Simulation summary

With EAM (force field), we obtain for AgCu5 in P4/mmm ([110] axis strained uniaxially by +1.5%) (remark: without LO-TO splitting) a highest phonon wavenumber at q = 0 (without LO–TO splitting) of 253 cm-1.